Computed values

Carbon incorporated on the boron sublattice adjacent to a vacant nitrogen site in h-boron nitride (at the measured lattice, charge +1, spin 1/2, about C2v symmetry, nucleus: B with 2 N at 1.42 to 1.47 Å, 2.66 Å from the atom with the most spin, mean of 2 alike) was studied in r²SCAN on HSE06 geometries (remark: in a test radical the isotropic part was over 25% off the all-electron value), where its isotropic ¹¹B hyperfine coupling constant equals 119 MHz and its b(¹¹B) (A∥ = a + 2b) equals 8.65 MHz.